compound, symmetry, method, mean distance from the Ba site to its first shell of neighbours [Å]
Ba5I6Se2, "C2/m, monoclinic", r²SCAN+rVV10, 3.245